First-principles data

crystal; space group; system; method; remark; work function [eV]
AuCu2; I4_1/amd; (001) surface plane, 5.7 Å thick film; v2-sregTM; doubtful; 4.83
In2Si2P3Br3; -; In-site Cd in a sheet, 16.7% Cd substitution; DFT-r2SCAN; doubtful; 6.02
NiAgBi2; P-3m1; (11-20) surface plane, 12.9 Å thick film; r²SCAN+rVV10; -; 4.43
NbPdSi; Pnma; (010) surface plane, 3.7 Å thick film; rMS-RPBEl; -; 4.19
Ca4Pt3; R-3m; (10-11) surface plane, 4.1 Å thick film; DFT-HSE06; -; 2.22
RbCuTe3; C2/c; (001) surface plane, 11.5 Å thick film; DFT-r2SCAN; doubtful; 4.88
Sc2ZnN; Cmcm; (001) surface plane, 13.3 Å thick film; DFT-PBEsol; -; 3.57
Co2PtNi2; I4/mmm; (110) surface plane, 5.5 Å thick film; HSE03; doubtful: the run may have ended in a false, metastable or unconverged electronic or spin state; 4.70
RhAl8; I4/mmm; (001) surface plane, 7.9 Å thick film; rev-vdW-DF2; -; 4.53
Co3Pd; -; (0001) film, about 8 Å thick, with W for the outermost Pd; DFT-PBEsol; -; 5.21
Sc3Sb2Te; C2/m; (100) surface plane, 14.5 Å thick film; DFT-HSE06; -; 3.43
Na2TaVSe4; P-6m2; (11-20) surface, 3.5 Å film; DFT-HSE06; -; 3.88
YAlSi; -; (110)-oriented slab, thickness: approx. 7 Å, indexing: ordered cell, substitution: Cd for outermost Al; DFT-PBEsol; -; 3.94
EuIn4; -; (110)-oriented slab, ≈9-Å-thick layer; DFT-HSE06; -; 3.64
ordered Mg0.2Zn0.8Zr; P4/mmm; (101) surface plane, 9.7 Å thick film; DFT-r2SCAN; -; 3.89
AuAsTe; -; (010)-oriented slab, thickness: approx. 8 Å, indexing: ordered cell, substitution: Sb for outermost As; HSE03; -; 4.51
Ba2RhNi2; R-3m; (11-20) surface, 8.5 Å film; v2-sregTM; -; 2.54
LaRuSn; C2/m; (001) surface plane, 5.0 Å thick film; DFT-r2SCAN; -; 2.67
ordered In0.8Ga0.2Te; Immm; (010) surface plane, 12.3 Å thick film; DFT-r2SCAN; -; 4.45
MnFe2Ni3; P4/nmm; (101) surface plane, 9.9 Å thick film; DFT-HSE06; -; 4.06
SrY4Rh5; P4/mmm; (110) surface, 4.8 Å film; DFT-r2SCAN; -; 3.12
Li4IrO5; I4/m; (100) surface plane, 9.9 Å thick film; DFT-r2SCAN; doubtful: the cell's symmetry or starting geometry may have kept it from a lower structure; 5.37
Pt5Cu; C2/m; (110) surface, 5.3 Å film; DFT-HSE06; -; 5.60
TaWN2; Cmc2_1; (110) surface plane, 12.2 Å thick film; DFT-r2SCAN; -; 3.87